{"formula": "MnPSe", "sg": "Pmn21", "xc": "DFT (PBEsol)", "isotropic shear modulus μ (Hill approximation) [GPa]": 137.6, "polycrystalline Young's modulus (Hill) [GPa]": 321.4, "Poisson's ratio (Voigt–Reuss–Hill average)": 0.168, "polycrystalline longitudinal sound velocity [km/s]": 7.286, "isotropic aggregate V_S [km/s]": 4.602}
{"formula": "CaCu2SSe", "sg": "C2/m", "xc": "PET-MAD-S 1.6 (machine-learned potential)", "isotropic shear modulus μ (Hill approximation) [GPa]": 33.56, "polycrystalline Young's modulus (Hill) [GPa]": 87.09, "ω_max(Γ) of the simulation cell [cm-1]": 287.9, "mixing energy relative to CaCu2S2 and CaCu2Se2 in the P-3m1 structure [meV per atom]": 4.748, "Poisson's ratio (Voigt–Reuss–Hill average)": 0.298, "polycrystalline longitudinal sound velocity [km/s]": 4.809}
{"formula": "Mg2PRu2", "sg": "P4/mbm", "xc": "PET-OMat-S (machine-learned potential)", "isotropic shear modulus μ (Hill approximation) [GPa]": 51.49, "polycrystalline Young's modulus (Hill) [GPa]": 136.3, "c11 [GPa]": 241.3, "c12 [GPa]": 177.7, "c13 [GPa]": 53.00, "c33 [GPa]": 173.3}
{"formula": "Mg2SSeTe2Zn2", "sg": "Pm", "xc": "PET-MAD-S 1.6 (machine-learned potential)", "isotropic shear modulus μ (Hill approximation) [GPa]": 21.30, "polycrystalline Young's modulus (Hill) [GPa]": 55.66, "ω_max(Γ) of the simulation cell [cm-1]": 344.0, "mixing energy relative to Mg2Zn2STe3 and Mg2Zn2SSe3 in the Pmm2 structure [meV per atom]": 7.933, "Poisson's ratio (Voigt–Reuss–Hill average)": 0.306, "polycrystalline longitudinal sound velocity [km/s]": 4.235}
{"formula": "HfSiTi", "sg": "I4/mmm", "xc": "PET-OMat-S (machine-learned potential)", "isotropic shear modulus μ (Hill approximation) [GPa]": 70.37, "polycrystalline Young's modulus (Hill) [GPa]": 179.6, "c11 [GPa]": 184.7, "c12 [GPa]": 120.5, "c13 [GPa]": 82.81, "c33 [GPa]": 263.4}
{"formula": "Hg2MgS3TeZn", "sg": "Cm", "xc": "DFT (PBEsol)", "isotropic shear modulus μ (Hill approximation) [GPa]": 17.71, "polycrystalline Young's modulus (Hill) [GPa]": 48.09, "ω_max(Γ) of the simulation cell [cm-1]": 332.6, "mixing energy relative to MgHg2ZnS4 and MgHg2ZnTe4 in the I-42m structure [meV per atom]": 21.39, "Poisson's ratio (Voigt–Reuss–Hill average)": 0.358, "polycrystalline longitudinal sound velocity [km/s]": 3.674}
{"formula": "ScWN3", "sg": "P21/m", "xc": "DFT (PBEsol)", "isotropic shear modulus μ (Hill approximation) [GPa]": 57.38, "polycrystalline Young's modulus (Hill) [GPa]": 151.5, "Poisson's ratio (Voigt–Reuss–Hill average)": 0.320, "polycrystalline longitudinal sound velocity [km/s]": 5.748, "isotropic aggregate V_S [km/s]": 2.955, "Debye temperature from elastic constants [K]": 411.9}
{"formula": "BaPbPtO3", "sg": "C2/m", "xc": "DFT (PBEsol)", "isotropic shear modulus μ (Hill approximation) [GPa]": 34.11, "polycrystalline Young's modulus (Hill) [GPa]": 90.81, "ω_max(Γ) of the simulation cell [cm-1]": 600.5, "Poisson's ratio (Voigt–Reuss–Hill average)": 0.331, "polycrystalline longitudinal sound velocity [km/s]": 3.700, "isotropic aggregate V_S [km/s]": 1.858}
{"formula": "Hf2S6Si", "sg": "P-31m", "xc": "rev-vdW-DF2", "isotropic shear modulus μ (Hill approximation) [GPa]": 21.81, "polycrystalline Young's modulus (Hill) [GPa]": 54.98, "ω_max(Γ) of the simulation cell [cm-1]": 379.6, "mixing energy relative to SiS2 and HfS2 in the P-3m1 structure [meV per atom]": 91.08, "Poisson's ratio (Voigt–Reuss–Hill average)": 0.261}
{"formula": "Ag2GeHgTe4", "sg": "I-42m", "xc": "DFT (PBEsol)", "isotropic shear modulus μ (Hill approximation) [GPa]": 13.77, "polycrystalline Young's modulus (Hill) [GPa]": 37.65, "c11 [GPa]": 59.17, "c12 [GPa]": 40.78, "c13 [GPa]": 42.10, "c33 [GPa]": 56.24}
{"formula": "As4CdMgSn2", "sg": "I-4", "xc": "PET-OMat-S (machine-learned potential)", "isotropic shear modulus μ (Hill approximation) [GPa]": 21.09, "polycrystalline Young's modulus (Hill) [GPa]": 54.71, "c11 [GPa]": 62.75, "c12 [GPa]": 35.87, "c13 [GPa]": 36.31, "c33 [GPa]": 61.63}
{"formula": "Cd3HgSe2Te2", "sg": "Cmm2", "xc": "DFT (PBEsol)", "isotropic shear modulus μ (Hill approximation) [GPa]": 13.94, "polycrystalline Young's modulus (Hill) [GPa]": 37.94, "Poisson's ratio (Voigt–Reuss–Hill average)": 0.361, "polycrystalline longitudinal sound velocity [km/s]": 3.182, "isotropic aggregate V_S [km/s]": 1.484, "Debye temperature from elastic constants [K]": 158.0}
{"formula": "Hg4SSe2Te", "sg": "P-4m2", "xc": "DFT (PBEsol)", "isotropic shear modulus μ (Hill approximation) [GPa]": 14.13, "polycrystalline Young's modulus (Hill) [GPa]": 38.79, "c11 [GPa]": 76.38, "c12 [GPa]": 31.83, "c13 [GPa]": 45.13, "c33 [GPa]": 59.19}
{"formula": "RbCdSbBr2Cl4", "sg": "C2", "xc": "PET-OMat-S+D3(BJ) (machine-learned potential)", "isotropic shear modulus μ (Hill approximation) [GPa]": 4.55, "polycrystalline Young's modulus (Hill) [GPa]": 12.39, "ω_max(Γ) of the simulation cell [cm-1]": 232.9, "mixing energy relative to RbCdSbCl6 and RbCdSbBr6 in the P312 structure [meV per atom]": -1.668, "Poisson's ratio (Voigt–Reuss–Hill average)": 0.362, "polycrystalline longitudinal sound velocity [km/s]": 2.476}
{"formula": "AlGa2N5Sc2", "sg": "R-3m", "xc": "PET-OMAD-S (machine-learned potential)", "isotropic shear modulus μ (Hill approximation) [GPa]": 131.9, "polycrystalline Young's modulus (Hill) [GPa]": 329.4, "c11 [GPa]": 433.7, "c12 [GPa]": 123.9, "c13 [GPa]": 96.26, "c33 [GPa]": 468.2}
{"formula": "Cu2O4Sr", "sg": "I41/a", "xc": "PET-OMat-S (machine-learned potential)", "isotropic shear modulus μ (Hill approximation) [GPa]": 46.32, "polycrystalline Young's modulus (Hill) [GPa]": 121.9, "c11 [GPa]": 153.8, "c12 [GPa]": 60.29, "c13 [GPa]": 82.92, "c33 [GPa]": 281.9}
{"formula": "W2PtPd3", "sg": "Pmm2", "xc": "PET-MAD-S 1.6 (machine-learned potential)", "isotropic shear modulus μ (Hill approximation) [GPa]": 102.2, "polycrystalline Young's modulus (Hill) [GPa]": 268.5, "Poisson's ratio (Voigt–Reuss–Hill average)": 0.314, "polycrystalline longitudinal sound velocity [km/s]": 4.814, "isotropic aggregate V_S [km/s]": 2.505, "Debye temperature from elastic constants [K]": 338.4}
{"formula": "Cl4In2RbTl", "sg": "P2/m", "xc": "DFT (PBEsol)", "isotropic shear modulus μ (Hill approximation) [GPa]": 6.91, "polycrystalline Young's modulus (Hill) [GPa]": 18.73, "Poisson's ratio (Voigt–Reuss–Hill average)": 0.355, "polycrystalline longitudinal sound velocity [km/s]": 2.684, "isotropic aggregate V_S [km/s]": 1.272}
{"formula": "Sc2Ti4O11", "sg": "C2/m", "xc": "MACE-MPA-0 (machine-learned potential)", "isotropic shear modulus μ (Hill approximation) [GPa]": 52.37, "polycrystalline Young's modulus (Hill) [GPa]": 139.9, "Poisson's ratio (Voigt–Reuss–Hill average)": 0.336, "polycrystalline longitudinal sound velocity [km/s]": 7.593, "isotropic aggregate V_S [km/s]": 3.775, "Debye temperature from elastic constants [K]": 548.5}
{"formula": "S6SeTeZn8", "sg": "R3m", "xc": "Stillinger-Weber (force field)", "isotropic shear modulus μ (Hill approximation) [GPa]": 32.94, "polycrystalline Young's modulus (Hill) [GPa]": 89.01, "c11 [GPa]": 165.6, "c12 [GPa]": 83.23, "c13 [GPa]": 69.54, "c33 [GPa]": 130.6}
{"formula": "Hg2OTe", "sg": "I-42d", "xc": "DFT (PBEsol)", "isotropic shear modulus μ (Hill approximation) [GPa]": 7.38, "polycrystalline Young's modulus (Hill) [GPa]": 21.32, "c11 [GPa]": 68.65, "c12 [GPa]": 56.44, "c13 [GPa]": 61.07, "c33 [GPa]": 73.71}
{"formula": "As2La3P", "sg": "Immm", "xc": "PET-OMAD-S (machine-learned potential)", "isotropic shear modulus μ (Hill approximation) [GPa]": 16.69, "polycrystalline Young's modulus (Hill) [GPa]": 46.58, "Poisson's ratio (Voigt–Reuss–Hill average)": 0.396, "polycrystalline longitudinal sound velocity [km/s]": 4.070, "isotropic aggregate V_S [km/s]": 1.691, "Debye temperature from elastic constants [K]": 186.8}
{"formula": "ordered Ge0.5Si0.5C", "sg": "R3m", "xc": "r2SCAN meta-GGA", "isotropic shear modulus μ (Hill approximation) [GPa]": 180.5, "polycrystalline Young's modulus (Hill) [GPa]": 419.9, "c11 [GPa]": 481.2, "c12 [GPa]": 89.49, "c13 [GPa]": 53.49}
{"formula": "GaAlB2Sb4", "sg": "Cm", "xc": "PET-MAD-S 1.6 (machine-learned potential)", "isotropic shear modulus μ (Hill approximation) [GPa]": 48.06, "polycrystalline Young's modulus (Hill) [GPa]": 117.5, "Poisson's ratio (Voigt–Reuss–Hill average)": 0.223, "theoretical Vickers hardness (H_v, empirical model) [GPa]": 7.257, "polycrystalline longitudinal sound velocity [km/s]": 4.979, "isotropic aggregate V_S [km/s]": 2.974}